First-principles data

We ran PBEsol on MgTi4Co5 in P4/mmm and found that its lattice constant a is 2.934 Å, its lattice constant c is 14.84 Å, its density is 6.634 g/cm³ and its mean distance to the nearest neighbour is 2.504 Å.

When ordered Cd0.125Mg0.875S0.75Se0.25 in No. 156 (+3% biaxial strain parallel to (0001)) is calculated with HSE06, the lattice constant a is 4.195 Å, the lattice constant c is 25.98 Å, the density is 2.655 g/cm³, the mean distance to the nearest neighbour is 2.486 Å, the shortest distance from Cd to its first shell of neighbours is 2.558 Å and the longest distance from Cd to its first shell of neighbours is 2.565 Å.

When Y4Ag3Zn in No. 123 is calculated with r²SCAN, the lattice constant a is 3.608 Å, the lattice constant c is 14.44 Å, the density is 6.579 g/cm³ and the mean distance to the nearest neighbour is 3.118 Å.

When Hf2WS2Se4 in No. 156 (uniaxial strain ∥ [1-100]: -2.4%) is calculated with rev-vdW-DF2, the lattice constant a is 3.422 Å, the lattice constant c is 19.82 Å, the density is 7.482 g/cm³, the mean distance to the nearest neighbour is 2.580 Å, the shortest distance from W to its first shell of neighbours is 2.467 Å and the longest distance from W to its first shell of neighbours is 2.498 Å.

We ran HSE06+D3 on PICl6 in No. 113 and found that its lattice constant a is 9.660 Å, its lattice constant c is 5.658 Å, its density is 2.331 g/cm³ and its mean distance to the nearest neighbour is 2.164 Å. Experimentally, it has a = 9.26, c = 5.68 Å (tetragonal, single crystal, X-ray diffraction) and a density of 2.53 g/cm³ (tetragonal, single crystal, X-ray density from lattice constants, X-ray diffraction).

When Ca2MgRhO6 in R-3 (-1.2% biaxial strain in the (0001) plane) is calculated with r²SCAN (remark: not the ground state), the lattice constant a is 5.438 Å, the lattice constant c is 13.22 Å, the density is 4.463 g/cm³, the mean distance to the nearest neighbour is 2.001 Å, the shortest distance from Ca to its first shell of neighbours is 2.312 Å and the longest distance from Ca to its first shell of neighbours is 2.312 Å.

When Zn2Si2As3Sb in C2 is calculated with PBEsol, the lattice constant a is 12.48 Å, the lattice constant b is 5.695 Å, the lattice constant c is 5.721 Å, the density is 4.872 g/cm³, the mean distance to the nearest neighbour is 2.414 Å and the β of the conventional cell is 116.6 °.

We ran PBEsol on Fe5PdNi6 in Cmmm and found that its lattice constant a is 3.532 Å, its lattice constant b is 10.65 Å, its lattice constant c is 7.100 Å, its density is 9.172 g/cm³ and its mean distance to the nearest neighbour is 2.468 Å.

We ran r²SCAN on VNi in No. 123 and found that its lattice constant a is 2.502 Å, its lattice constant c is 3.710 Å, its density is 7.841 g/cm³, its mean distance to the nearest neighbour is 2.502 Å, its shortest distance from Ni to its first shell of neighbours is 2.502 Å and its longest distance from Ni to its first shell of neighbours is 2.563 Å.

When alpha-quartz GeO2 in P3121 is calculated with HSE06, the lattice constant a is 5.064 Å, the lattice constant c is 5.692 Å, the density is 4.123 g/cm³, the mean distance to the nearest neighbour is 1.736 Å, the shortest distance from Ge to its first shell of neighbours is 1.736 Å and the longest distance from Ge to its first shell of neighbours is 1.741 Å. Measurements on it find a = 4.99, c = 5.65 Å (α, quartz type (C8)) and a density of 4.228 g/cm³ (hexagonal, α-quartz type).

We ran PBEsol on LaMnGe in Pmmn (spins up-up-down-down) and found that its lattice constant a is 4.175 Å, its lattice constant b is 4.195 Å, its lattice constant c is 7.070 Å, its density is 7.157 g/cm³ and its mean distance to the nearest neighbour is 2.638 Å.

We ran HSE06+D3 on C5H5FBrN in No. 11 and found that its lattice constant a is 6.626 Å, its lattice constant b is 6.093 Å, its lattice constant c is 8.408 Å, its density is 1.817 g/cm³, its mean distance to the nearest neighbour is 1.191 Å and its β of the conventional cell is 106.5 °.

We ran r²SCAN on TiCu2 in No. 63 and found that its lattice constant a is 7.918 Å, its lattice constant b is 4.523 Å, its lattice constant c is 4.376 Å, its density is 7.415 g/cm³, its mean distance to the nearest neighbour is 2.561 Å and its shortest distance from Ti to its first shell of neighbours is 2.564 Å.

We ran r²SCAN on ScNbN2 in No. 194 and found that its lattice constant a is 3.072 Å, its lattice constant c is 10.61 Å, its density is 6.353 g/cm³ and its mean distance to the nearest neighbour is 2.211 Å. As measured, it has a = 3.063, c = 10.57 Å (ScMN2-type (inverse MAX phase), powder X-ray diffraction).

When ordered Y3Sc0.5Ga0.5N4 in No. 10 (+3% biaxial strain parallel to (001)) is calculated with r²SCAN, the lattice constant a is 6.085 Å, the lattice constant b is 3.473 Å, the lattice constant c is 10.96 Å, the density is 5.531 g/cm³, the mean distance to the nearest neighbour is 2.390 Å and the shortest distance from Sc to its first shell of neighbours is 2.330 Å.

When VCr7 in No. 139 (at 4 GPa) is calculated with r²SCAN, the lattice constant a is 4.002 Å, the lattice constant c is 11.34 Å, the density is 7.585 g/cm³, the mean distance to the nearest neighbour is 2.447 Å, the shortest distance from V to its first shell of neighbours is 2.461 Å and the longest distance from V to its first shell of neighbours is 2.461 Å.